Simulation summary

HSE06 on r²SCAN geometries predicts that Zn2SnO4 (P4122):W_Zn 12.5%, 3.1×10²¹ cm⁻³ (periodic supercell, dopant charge state q = 0, site next to 6 O, undoped r2SCAN cell parameters, site point group 2, SOC not included) (remark: not checked against measurements; the valence band edge is ill-defined) has a calculated band center of the majority-spin W d states within the gap relative to E_VBM of 2.84 eV, a calculated E_min(W d, majority spin, gap) − E_VBM of 2.37 eV, a calculated top of the spin-majority W d states within the gap relative to the valence band maximum of 3.04 eV, a filling fraction of the majority-spin W d state in the bandgap of 100 % and a percentage of the majority-spin W d level in the gap residing on W of 78 %.